Simulation summary

a single Ga adatom on Cu(110); transition-state theory on r2SCAN+rVV10 (remark: this method missed its lab check on barriers); jump rate per path in the next-easiest direction after the easiest at 25 °C 0.0025 s⁻¹; jump rate per path in the next-easiest direction after the easiest at 100 °C 2.8 s⁻¹; jump rate per path in the next-easiest direction after the easiest at 250 °C 8400 s⁻¹; jump rate per path in the next-easiest direction after the easiest at 400 °C 710000 s⁻¹
individual P atom on the (10-10) surface of Ru; transition-state theory on RPBE with PBEsol's prefactor (remark: the same calculation in r2SCAN+rVV10 missed its lab check on barriers; the slab's magnetism may be an artefact); jump rate per path in the next-easiest direction after the easiest at 25 °C 1.1e-05 s⁻¹; jump rate per path in the next-easiest direction after the easiest at 100 °C 0.038 s⁻¹; jump rate per path in the next-easiest direction after the easiest at 250 °C 420 s⁻¹; jump rate per path in the next-easiest direction after the easiest at 400 °C 73000 s⁻¹
individual B atom on the (110) surface of Rh; transition-state theory on RPBE with PBEsol's prefactor (remark: the same calculation in r2SCAN+rVV10 missed its lab check on barriers); jump rate per path in the next-easiest direction after the easiest at 25 °C 9.4e-09 s⁻¹; jump rate per path in the next-easiest direction after the easiest at 100 °C 0.00015 s⁻¹; jump rate per path in the next-easiest direction after the easiest at 250 °C 9.3 s⁻¹; jump rate per path in the next-easiest direction after the easiest at 400 °C 4200 s⁻¹
a single Ta adatom on Mo(211); transition-state theory on PBEsol with r2SCAN+rVV10's prefactor (remark: the same calculation in r2SCAN+rVV10 missed its lab check on barriers); jump rate per path in the next-easiest direction after the easiest at 25 °C 1.5e-35 s⁻¹; jump rate per path in the next-easiest direction after the easiest at 100 °C 4.5e-26 s⁻¹; jump rate per path in the next-easiest direction after the easiest at 250 °C 2.9e-15 s⁻¹; jump rate per path in the next-easiest direction after the easiest at 400 °C 2.8e-09 s⁻¹
one adsorbed magnesium atom on a dimerized Ge(100)-(2×1) surface whose dimer atoms each carry a single hydrogen atom; transition-state theory on HSE06//r2SCAN+rVV10 with r2SCAN+rVV10's prefactor (remark: the same calculation in r2SCAN+rVV10 missed its lab check on barriers; the prefactor is assumed, and may be tenfold off); jump rate per path in the next-easiest direction after the easiest at 25 °C 4.2e+10 s⁻¹; jump rate per path in the next-easiest direction after the easiest at 100 °C 1e+11 s⁻¹
a single O adatom on bare anatase TiO2(101); transition-state theory on PBEsol with r2SCAN+rVV10's prefactor (remark: the same calculation in r2SCAN+rVV10 missed its lab check on barriers); jump rate per path in the next-easiest direction after the easiest at 25 °C 3e-11 s⁻¹; jump rate per path in the next-easiest direction after the easiest at 100 °C 1.7e-06 s⁻¹; jump rate per path in the next-easiest direction after the easiest at 250 °C 0.45 s⁻¹; jump rate per path in the next-easiest direction after the easiest at 400 °C 460 s⁻¹
individual Ge atom on the (110) surface of Al; transition-state theory on RPBE with r2SCAN+rVV10's prefactor (remark: the same calculation in r2SCAN+rVV10 missed its lab check on barriers); jump rate per path in the next-easiest direction after the easiest at 25 °C 1.1 s⁻¹; jump rate per path in the next-easiest direction after the easiest at 100 °C 320 s⁻¹; jump rate per path in the next-easiest direction after the easiest at 250 °C 200000 s⁻¹; jump rate per path in the next-easiest direction after the easiest at 400 °C 7e+06 s⁻¹
single Mg adatom on uncoated GaAs(110); transition-state theory on rev-vdW-DF2 with r2SCAN+rVV10's prefactor (remark: the same calculation in r2SCAN+rVV10 missed its lab check on barriers); jump rate per path in the next-easiest direction after the easiest at 25 °C 1.8e-05 s⁻¹; jump rate per path in the next-easiest direction after the easiest at 100 °C 0.059 s⁻¹; jump rate per path in the next-easiest direction after the easiest at 250 °C 590 s⁻¹; jump rate per path in the next-easiest direction after the easiest at 400 °C 97000 s⁻¹
individual vanadium atom on otherwise adsorbate-free NiSi(010) (Pnma indexing, smallest lattice constant b); transition-state theory on rev-vdW-DF2 with r2SCAN+rVV10's prefactor (remark: the same calculation in r2SCAN+rVV10 missed its lab check on barriers; the adatom is metastable, as it's lower once it enters or rearranges the surface; probably depends on the cell's size; functionals disagree on its spin; the thin slab distorts; the surface is metastable, as it has a lower form); jump rate per path in the next-easiest direction after the easiest at 25 °C 5.3e-21 s⁻¹; jump rate per path in the next-easiest direction after the easiest at 100 °C 2.5e-14 s⁻¹; jump rate per path in the next-easiest direction after the easiest at 250 °C 1e-06 s⁻¹; jump rate per path in the next-easiest direction after the easiest at 400 °C 0.017 s⁻¹
individual Mg atom on the (100) surface of W; transition-state theory on r2SCAN+rVV10 (remark: this method missed its lab check on barriers; the program warned about an electronic state; the slab's magnetism may be an artefact); jump rate per path in the next-easiest direction after the easiest at 25 °C 8.8 s⁻¹; jump rate per path in the next-easiest direction after the easiest at 100 °C 2200 s⁻¹; jump rate per path in the next-easiest direction after the easiest at 250 °C 1.2e+06 s⁻¹; jump rate per path in the next-easiest direction after the easiest at 400 °C 3.8e+07 s⁻¹